Calculated properties

Mg2Hg2SF6 (Fd-3m) / HSE06 hybrid DFT / calculated least direct gap 4.50 eV / calculated band gap with spin-orbit coupling 4.19 eV / calculated least direct gap with spin-orbit coupling 4.29 eV
Cu2AuSn4 (R-3m), 119Sn Mössbauer spectrum / r2SCAN meta-GGA / mean isomer shift against CaSnO3 or SnO2 2.30 mm/s
trigonal RhSi2O(PO4)3 (P321) / r2SCAN meta-GGA / mean electron mass 37.00 electron masses
tetragonal FeGa4Al (I4/mcm) / r2SCAN meta-GGA / elastic constant (C11) 157 GPa / elastic constant (C12) 51.0 GPa / elastic constant (C13) 47.8 GPa / elastic constant (C33) 175 GPa / elastic constant (C44) 40.0 GPa / elastic constant (C66) 60.9 GPa
C13H8N2O5 (P-1) / r²SCAN+rVV10 / hole mass (at 15° from a) 19 m_e / hole mass (at 19° from [1−10]) 25 m_e / hole mass (at 8° from the normal to the ab plane) 30 m_e
rhombohedral Ba8SbP3I4 (R-3m), 121Sb Mössbauer parameters / r²SCAN+rVV10 / isomer shift against InSb (Sb) 1.16 mm/s / quadrupole coupling (Sb) -2.23 mm/s / field gradient Vzz (Sb) 5.10 ×10²¹ V/m² / field gradient's asymmetry (Sb) 0.00
LaAg2Al2 (I4/mmm) / r2SCAN meta-GGA / elastic constant (C11) 133 GPa / elastic constant (C12) 38.8 GPa / elastic constant (C13) 68.1 GPa / elastic constant (C33) 110 GPa / elastic constant (C44) 37.7 GPa / elastic constant (C66) 29.9 GPa
orthorhombic BaPd5Sb2 (Immm) / r2SCAN meta-GGA / mean Bader charge (Ba) 1.31 e / mean Bader charge (Pd) -0.37 e / mean Bader charge (Sb) 0.27 e
orthorhombic LiAgCu2O2 (Ibam) / r²SCAN shifted to the HSE06 gap / refractive index at long wavelengths 2.54 / electronic permittivity 6.46 / refractive index at 589 nm 2.85 / birefringence at long wavelengths 0.084 / birefringence at 589 nm 0.269 / onset of direct absorption at 1 per μm 2.24 eV
monoclinic LaMo2O7F (P2/c) / r2SCAN meta-GGA / elastic constant (C44) 36.1 GPa / elastic constant (C55) 15.6 GPa / elastic constant (C66) 7.3 GPa / elastic constant (C15) 0.4 GPa / elastic constant (C25) 0.4 GPa / elastic constant (C35) -5.7 GPa
SrB2C2 (I4/mcm) / r2SCAN meta-GGA / electron mass (in the ab plane) 0.68 m_e / electron mass (along c) 1.4 m_e
orthorhombic CuAgAuZn2 (Cmcm) / r2SCAN meta-GGA / states at the Fermi level 0.24 per eV per atom
orthorhombic La2Y3Mg2 (Cmmm) / r2SCAN meta-GGA / nearest neighbours (La–La) 3.24 Å / nearest neighbours (Y–Mg) 3.26 Å / nearest neighbours (Y–Y) 3.56 Å
CuMg2WO6 (P1) / r²SCAN+U / calculated least direct gap 1.66 eV / calculated band gap with spin-orbit coupling 1.61 eV
tetragonal LaPtIn6 (P4/mmm) / r2SCAN meta-GGA / plasma frequency 4.26 eV / rms Fermi velocity 7.63 ×10⁵ m/s / resistivity times mean free path 22.4 ×10⁻¹⁶ Ω m² / lowest plasma frequency 3.49 eV / highest plasma frequency 4.59 eV / resistivity times mean free path along best axis 19.8 ×10⁻¹⁶ Ω m²
tetragonal Cs2TlI5 (I4mm) / r²SCAN+SOC / valence spin splitting 110 meV / valence spin splitting coefficient α 0.72 eV Å / conduction spin splitting 0.00 meV / conduction spin splitting coefficient α 0.16 eV Å